According to BEEF-vdW, In2AlBSb4 (Cm) has a mean density of states in a window of roughly ±0.2 eV centred on E_F of 0.069 states/eV per atom.

According to PBEsol, the (100) surface of NiIn3 (P42/mnm) (10.1 Å film) has a mean density of states in a window of roughly ±0.2 eV centred on E_F of 0.563 states/eV per atom.